DFT results

With rev-vdW-DF2, we obtain for a parallel bilayer of GaSe-type AlSe on SnS2 sliding from AbC AbbA to AbC BccB stacking (anion positions in capital letters, lowest plane first, strained to remove the lattice mismatch) (remark: not checked against measurements; sensitive to the choice of valence shells) an interlayer binding energy (in AbC AbbA stacking) of 16.91 meV/Å², a sliding energy barrier per cell from AbC AbbA stacking of 17.77 meV per unit cell, an area-normalised sliding barrier out of AbC AbbA stacking of 1.486 meV Å⁻², an energy barrier to sliding out of AbC BccB stacking of 14.66 meV per unit cell and a peak interlayer shear stress (out of AbC AbbA stacking) of 346 MPa.
With DFT (LDA), we obtain for a parallel bilayer of CdI2-type ZnI2 sliding from AbC AbC to AbC BcA stacking (registry given bottom first, anions in caps) (remark: not checked against measurements; the LDA lacks long-range dispersion) an interlayer binding energy per unit area in AbC AbC stacking of 8.25 meV Å⁻².
Calculations on a SnSSe (S-Sn-Se from the bottom) on HfSe2 bilayer sliding from AbC AbC to AbC BcA stacking (anion positions in capital letters, lowest plane first, strained to remove the lattice mismatch) with optB86b-vdW (remark: not checked against measurements; sensitive to the choice of valence shells) yield an interlayer binding energy per unit area in AbC AbC stacking of 21.62 meV Å⁻², a barrier to interlayer sliding from the AbC AbC stacking order of 30.32 meV per unit cell, a sliding energy barrier per unit area, starting from AbC AbC stacking of 2.503 meV Å⁻², a barrier for layer sliding away from the AbC BcA registry of 7.18 meV per unit cell and a τ_max for interlayer sliding out of AbC AbC stacking of 490 MPa.
With optB86b-vdW, we obtain for a 6-layer stack of BN in Ab Bc Ca Ab Ca Ab stacking (registry given bottom first, anions in caps) (remark: not checked against measurements; this method probably binds layers somewhat too strongly) an Eb per interface of 25.66 meV Å⁻².
With rev-vdW-DF2, we obtain for a 4-layer WS2 slab with stacking order AbA BcB CaC AbA (registry given bottom first, anions in caps) (remark: not checked against measurements; this method probably binds layers somewhat too strongly) an Eb per interface of 22.50 meV Å⁻².
Calculations on 3L-MoSe2 in the AbA-BcB-CbC configuration (registry given bottom first, anions in caps) with optB86b-vdW (remark: not checked against measurements; sensitive to the choice of valence shells) yield an Eb per interface of 25.14 meV Å⁻².
With DFT (LDA), we obtain for a bilayer of BiTeBr (Br-Bi-Te from the bottom) on BiTeBr (Te-Bi-Br from the bottom) sliding from AbC AcB to AbC BaC stacking (registry given bottom first, anions in caps) (remark: not checked against measurements; the LDA lacks long-range dispersion) an interlayer BE of 8.45 meV Å⁻².
With rev-vdW-DF2, we obtain for trilayer MoSe2–WSe2–WSe2 stacked AbA–BaB–AcA from the bottom up (anion positions in capital letters, lowest plane first, strained to remove the lattice mismatch) (remark: not checked against measurements; sensitive to the choice of valence shells) an Eb per interface of 22.67 meV Å⁻².
With DFT (LDA), we obtain for a ZrSSe (Se-Zr-S from the bottom) on PtSe2 bilayer sliding from AbC AbC to AbC BcA stacking (anion positions in capital letters, lowest plane first, strained to remove the lattice mismatch) (remark: not checked against measurements; rough, as the gap is nearly or fully closed; the LDA lacks long-range dispersion) an interlayer binding energy per unit area in AbC AbC stacking of 16.66 meV Å⁻².
Calculations on a bilayer of GaSe-type Ga2SeTe (Se-Ga-Ga-Te from the bottom) sliding from AbbA BaaB to AbbA CbbC stacking (registry given bottom first, anions in caps) with rev-vdW-DF2 (remark: not checked against measurements; sensitive to the choice of valence shells) yield an interlayer binding energy (in AbbA CbbC stacking) of 15.95 meV/Å², an energy barrier for interlayer sliding away from AbbA CbbC stacking of 19.78 meV per unit cell, a sliding barrier per area (out of AbbA CbbC stacking) of 1.467 meV/Å², a ΔE_slide out of AbbA BaaB stacking of 14.11 meV per unit cell and a peak interlayer shear stress (out of AbbA CbbC stacking) of 325 MPa.
Calculations on a bilayer of H-MoSeTe (Se-Mo-Te from the bottom) sliding from AbA BcB to AbA CaC stacking (registry given bottom first, anions in caps) with DFT (LDA) (remark: not checked against measurements; the LDA lacks long-range dispersion) yield an interlayer binding energy (in AbA BcB stacking) of 14.66 meV/Å².
Calculations on an antiparallel two-layer stack whose upper SnS2 layer glides over the lower HfS2 layer from AbC AcB to AbC BaC stacking order (anion positions in capital letters, lowest plane first, strained to remove the lattice mismatch) with optB86b-vdW (remark: not checked against measurements; this method probably binds layers somewhat too strongly) yield an interlayer binding energy in AbC AcB stacking of 20.64 meV Å⁻², an energy barrier for layer sliding, leaving AbC AcB stacking of 19.52 meV per unit cell, an areal sliding energy barrier out of AbC AcB stacking of 1.701 meV Å⁻² and an energy barrier for layer sliding, leaving AbC BaC stacking of 8.59 meV per unit cell.
Calculations on a bilayer of HfSSe (Se-Hf-S from the bottom) on HfSSe (S-Hf-Se from the bottom) sliding from AbC AcB to AbC BaC stacking (registry given bottom first, anions in caps) with optB86b-vdW (remark: not checked against measurements; sensitive to the choice of valence shells) yield an interlayer BE of 21.30 meV Å⁻², an activation energy for interlayer sliding of 13.35 meV per unit cell, a sliding energy barrier per unit area of 1.145 meV Å⁻² and a max. interlayer shear stress of 272 MPa.
With DFT (LDA), we obtain for 4 layers of GaS stacked AbbA CaaC AbbA BccB (anion sites in capitals) (registry given bottom first, anions in caps) (remark: not checked against measurements; the LDA lacks long-range dispersion) an Eb per interface of 8.46 meV Å⁻².
With rev-vdW-DF2, we obtain for AbbA BaaB AbbA BaaB-stacked 4-layer GaSe (registry given bottom first, anions in caps) (remark: not checked against measurements; sensitive to the choice of valence shells) an Eb per interface of 15.48 meV Å⁻².
Calculations on a bilayer of GaSe-type Ga2SSe (S-Ga-Ga-Se from the bottom) sliding from AbbA BccB to AbbA CaaC stacking (registry given bottom first, anions in caps) with optB86b-vdW (remark: not checked against measurements; sensitive to the choice of valence shells) yield an interlayer binding energy (in AbbA BccB stacking) of 18.96 meV/Å², a sliding barrier (out of AbbA BccB stacking) of 15.60 meV per unit cell, a sliding barrier per area (out of AbbA BccB stacking) of 1.328 meV/Å², a sliding barrier (out of AbbA CaaC stacking) of 12.37 meV per unit cell and a peak interlayer shear stress (out of AbbA BccB stacking) of 307 MPa.
With rev-vdW-DF2, we obtain for a parallel bilayer van der Waals heterostructure of MgCl2 on PtS2 undergoing interlayer sliding from AbC AbC to AbC BcA (anion positions in capital letters, lowest plane first, strained to remove the lattice mismatch) (remark: not checked against measurements; this method probably binds layers somewhat too strongly) an interlayer binding energy per unit area in AbC AbC stacking of 14.55 meV Å⁻², a barrier to interlayer sliding from the AbC AbC stacking order of 13.22 meV per unit cell, a sliding energy barrier per unit area, starting from AbC AbC stacking of 1.196 meV Å⁻² and a barrier for layer sliding away from the AbC BcA registry of 10.95 meV per unit cell.
With rev-vdW-DF2, we obtain for 5-layer MoS2 with AbA BcB CaC AcA CbC stacking (registry given bottom first, anions in caps) (remark: not checked against measurements; this method probably binds layers somewhat too strongly) an Eb per interface of 22.69 meV Å⁻².
Calculations on monolayer H-WTe2 on a polar monolayer of α-In2Se3 (2×2 on √3×√3 cells, rotated by 30°, the polar layer strained to fit, the polar layer's dipole towards H-WTe2, which lies on its fourfold side) with rev-vdW-DF2 (remark: not checked against measurements; sensitive to the choice of valence shells) yield an interlayer BE of 15.23 meV Å⁻² and a vdW gap d_vdW (atomic plane to atomic plane) of 3.570 Å.
Calculations on a PtSe2 monolayer on a polar CuBiP2S6 monolayer (commensurate √3×√3/1×1 stack, 30° relative rotation, matching strain applied to the polar layer, its dipole moment directed away from PtSe2, which faces its copper-free side) with optB86b-vdW (remark: not checked against measurements; sensitive to the choice of valence shells) yield an interlayer BE of 19.93 meV Å⁻² and a vdW gap d_vdW (atomic plane to atomic plane) of 3.050 Å.
With DFT (LDA), we obtain for a parallel bilayer of CdI2-type ZnCl2 on GaS sliding from AbbA BcA to AbbA CaB stacking (anion positions in capital letters, lowest plane first, strained to remove the lattice mismatch) (remark: not checked against measurements; the LDA lacks long-range dispersion) an interlayer binding energy (in AbbA BcA stacking) of 7.53 meV/Å².
Calculations on a 3-layer stack of α-In2Se3-type Ga2Se3 (fourfold side up) in AcBbA BaCcB CbAaC stacking (sites lettered from the bottom, anions in capitals) with DFT (LDA) (remark: not checked against measurements; rough, as the gap is nearly or fully closed; the LDA lacks long-range dispersion) yield an Eb per interface of 10.64 meV Å⁻².
With optB86b-vdW, we obtain for the HfSe2/Al2Se3 heterobilayer with polar α-In2Se3-type Al2Se3 ((1×1)/(1×1) cell, lattice mismatch taken up by the polar layer, its dipole and fourfold-coordinated side facing HfSe2) (remark: not checked against measurements; rough, as the gap is nearly or fully closed; sensitive to the choice of valence shells) an interlayer BE of 21.42 meV Å⁻² and a vdW gap d_vdW (atomic plane to atomic plane) of 3.130 Å.
Calculations on the PtSSe-on-HfS2 bilayer, with the PtSSe layer ordered S-Pt-Se upward, going from AbC AcB to AbC BaC stacking by sliding (anion positions in capital letters, lowest plane first, strained to remove the lattice mismatch) with DFT (LDA) (remark: not checked against measurements; the LDA lacks long-range dispersion) yield an interlayer binding energy in AbC AcB stacking of 12.09 meV Å⁻².